Computed values

At the DFT (r2SCAN) level, an O atom (bonded to 1 Ga and 3 Zn; 3.87 Å from the defect) at an O vacancy (charge +2; the missing O was bonded to 2 Ga and 2 Zn; nearest metals Zn at 2.1 Å, Ga at 2.3 Å, Ga at 2.4 Å, Zn at 2.4 Å and Ga at 2.9 Å) in a-InGaZnO₄ at a low density of 5.53 g/cm³ (remark: not checked against measurements; a learned potential made the glass; without the cell's charged background, about 0.2 eV higher per unit of positive charge; with the core hole its sign may differ) shows an O 1s XPS binding energy shift (initial-state approximation) referenced to the mean of all O sites in the defect-free film of 0.47 eV and an initial-state ΔBE(O 1s) vs. the same atom without the defect of 0.00 eV.